Simulation summary

Q: What does r2SCAN+rVV10 with HSE06 band edges give for P4/mmm CoPt(100) on Pbca ZnSb(100) (remark: this method failed a lab check: a barrier's change between two metals on one substrate)?
A: The barrier height Φ_Bn is 0.51 eV and the barrier height Φ_Bp is 0.07 eV.

Q: What does r2SCAN+rVV10 with HSE06 band edges give for Bi₄Ge₃O₁₂(100) (I4̄3d) contacted by MoGe₂(101) (Pnma) (remark: this method failed a lab check: a barrier's change between two metals on one substrate)?
A: The barrier height Φ_Bn is 1.61 eV.

Task: estimate the r2SCAN+rVV10 with HSE06 band edges result for Bi₁₂GeO₂₀(110) (I23) contacted by FeCo(110) (Pm3̄m) (remark: this method failed a lab check: a barrier's change between two metals on one substrate).
Answer: barrier height Φ_Bn 0.86 eV

Task: estimate the r2SCAN+rVV10 with HSE06 band edges result for PdSe₂(001) (Pbca) contacted by Ni₃Se₂(101̄1) (R32) (remark: this method failed a lab check: a barrier's change between two metals on one substrate).
Answer: barrier height Φ_Bn 0.29 eV

Q: What does r2SCAN+rVV10 with HSE06 band edges give for Sn(100) on MgGa2O4(001) (spinel structure)?
A: The barrier height Φ_Bn is 1.80 eV.

Task: estimate the r2SCAN+rVV10 with HSE06 band edges result for Bi₂SiO₅(110) (Cmc2₁) contacted by Re(101̄0) (P6₃/mmc) (remark: this method failed a lab check: a barrier's change between two metals on one substrate).
Answer: barrier height Φ_Bn 1.06 eV

Task: estimate the r2SCAN+rVV10 with HSE06 band edges result for 1L BiOI/NbN(100) (remark: this method failed a lab check: a barrier's change between two contacts, against spectra).
Answer: barrier height Φ_Bn -0.882 eV

Task: estimate the r2SCAN+rVV10 with HSE06 band edges result for Fd-3m TiW(100) [bcc (100)] on Cm B4C(010) (remark: this method failed a lab check: a barrier's change between two metals on one substrate).
Answer: barrier height Φ_Bn 2.47 eV and barrier height Φ_Bp 1.32 eV

Q: What does r2SCAN with HSE06 band edges give for Hf2Au on InAlAs2(001) (remark: this method failed its lab check)?
A: The barrier height Φ_Bn is 0.41 eV and the barrier height Φ_Bp is 0.95 eV.

Q: What does r2SCAN+rVV10 with HSE06 band edges give for BP(111)B (F4̄3m) contacted by Zr(0001) (P6₃/mmc) (remark: this method failed a lab check: a barrier's change between two metals on one substrate)?
A: The barrier height Φ_Bn is 0.55 eV and the barrier height Φ_Bp is 1.40 eV.

Task: estimate the r2SCAN with HSE06 band edges result for the Au₂Bi/InGaAs₂(001) metal-semiconductor junction (remark: this method failed its lab check).
Answer: barrier height Φ_Bn 0.08 eV and barrier height Φ_Bp 0.44 eV

Q: What does r2SCAN with HSE06 band edges give for W on InGaAs2(110) (remark: this method failed a lab check: a barrier's change between two contacts on one III–V crystal; this method failed a lab check: a barrier's change between two nitrides or other such compounds on Si or Ge)?
A: The barrier height Φ_Bn is -0.21 eV.

Task: estimate the r2SCAN with hybrid band edges result for amorphous La0.6Ba0.4O1.3 on 4H-SiC (remark: a learned potential made the glass; this method failed a lab check: barrier for electrons).
Answer: electron injection barrier -0.242 eV

Task: estimate the r2SCAN with HSE06 band edges result for Al on In2AsP(001) (remark: this method failed a lab check: a barrier's change between two contacts on one III–V crystal; this method failed a lab check: a barrier's change between two nitrides or other such compounds on Si or Ge).
Answer: barrier height Φ_Bn -0.10 eV

Task: estimate the r2SCAN+rVV10 with HSE06 band edges result for Pnma PdSi(111) on Cmc21 Bi2GeO5(110) (remark: this method failed a lab check: a barrier's change between two metals on one substrate).
Answer: barrier height Φ_Bn 0.42 eV

Q: What does r2SCAN with hybrid band edges give for an a-Ti₀.₉Ga₀.₁O₁.₉₅ gate dielectric on GaN (remark: a learned potential made the glass; this method failed a lab check: barrier for electrons)?
A: The electron injection barrier is 0.654 eV.

Task: estimate the r2SCAN+rVV10 with HSE06 band edges result for Pb₂ZrTiO₆(110) (I4mm) [perovskite (100)] contacted by YZn(100) (Pm3̄m) (remark: this method failed a lab check: a barrier's change between two metals on one substrate).
Answer: barrier height Φ_Bn 0.00 eV and barrier height Φ_Bp 3.11 eV

Q: What does r2SCAN+rVV10 with HSE06 band edges give for SnS(100) (Pnma) contacted by W(111) (Im3̄m) (remark: this method failed a lab check: a barrier's change between two metals on one substrate)?
A: The barrier height Φ_Bn is 0.30 eV.

Q: What does r2SCAN with HSE06 band edges give for AuIn2 on In2AsP(110) (remark: this method failed its lab check)?
A: The barrier height Φ_Bn is 0.12 eV.

Task: estimate the r2SCAN+rVV10 with HSE06 band edges result for SiC(111)B (F4̄3m) contacted by TiSb₂(112) (I4/mcm) (remark: this method failed a lab check: a barrier's change between two metals on one substrate).
Answer: barrier height Φ_Bn 0.88 eV and barrier height Φ_Bp 1.35 eV

Task: estimate the r2SCAN with hybrid band edges result for an a-Sc₀.₉Ta₀.₁O₁.₆ gate dielectric on GaN (remark: a learned potential made the glass; this method failed a lab check: barrier for electrons).
Answer: electron injection barrier 1.527 eV

Q: What does r2SCAN+rVV10 with HSE06 band edges give for BiF₃(100) (Pnma) contacted by LaGa₂(0001) (P6/mmm) (remark: this method failed a lab check: a barrier's change between two metals on one substrate)?
A: The barrier height Φ_Bn is 0.93 eV.

Task: estimate the r2SCAN+rVV10 with HSE06 band edges result for 1L BiOCl/HfSiS (remark: this method failed a lab check: a barrier's change between two contacts, against spectra).
Answer: barrier height Φ_Bn -0.025 eV

Task: estimate the r2SCAN with HSE06 band edges result for the Y₃Si₅/AlGaN₂(0001) metal-semiconductor junction (remark: this method failed its lab check).
Answer: barrier height Φ_Bn 0.79 eV

Q: What does r2SCAN+rVV10 with HSE06 band edges give for Ba₂ZnO₃(010) (C2/c) contacted by TaN(101̄0) (P6̄2m) (remark: this method failed a lab check: a barrier's change between two metals on one substrate)?
A: The barrier height Φ_Bn is 1.02 eV and the barrier height Φ_Bp is 3.45 eV.

Q: What does r2SCAN+rVV10 with HSE06 band edges give for TmOI(001) (P4/nmm) contacted by TaAs(001) (I4₁md) (remark: this method failed a lab check: a barrier's change between two metals on one substrate; 4f levels left out)?
A: The barrier height Φ_Bn is 1.80 eV and the barrier height Φ_Bp is 2.21 eV.

Q: What does r2SCAN with HSE06 band edges give for NbIr on 6H-SiC(0001) (remark: this method failed its lab check)?
A: The barrier height Φ_Bn is 0.91 eV and the barrier height Φ_Bp is 2.00 eV.

Task: estimate the r2SCAN+rVV10 with HSE06 band edges result for 1L BiOI/Sc(0001) (remark: this method failed a lab check: a barrier's change between two contacts, against spectra).
Answer: barrier height Φ_Bn -0.842 eV

Q: What does r2SCAN+rVV10 with HSE06 band edges give for Cd₂GeAs₄(001) (Pnma) contacted by VRh₃(100) (Pm3̄m) (remark: this method failed a lab check: a barrier's change between two metals on one substrate)?
A: The barrier height Φ_Bn is 0.31 eV and the barrier height Φ_Bp is 0.42 eV.

Q: What does r2SCAN with hybrid band edges give for an a-Sc₀.₉Ba₀.₁O₁.₄₅ gate dielectric on 4H-SiC (remark: a learned potential made the glass; this method failed a lab check: barrier for electrons)?
A: The electron injection barrier is 1.006 eV.

Q: What does r2SCAN with HSE06 band edges give for the Sn/InGaAs₂(001) metal-semiconductor junction (remark: this method failed a lab check: a barrier's change between two contacts on one III–V crystal; this method failed a lab check: a barrier's change between two nitrides or other such compounds on Si or Ge)?
A: The barrier height Φ_Bn is 0.01 eV and the barrier height Φ_Bp is 0.51 eV.

Q: What does r2SCAN+rVV10 with HSE06 band edges give for Bi₄Si₃O₁₂(100) (I4̄3d) contacted by HfSiS(001) (P4/nmm) (remark: this method failed a lab check: a barrier's change between two metals on one substrate)?
A: The barrier height Φ_Bn is 1.84 eV.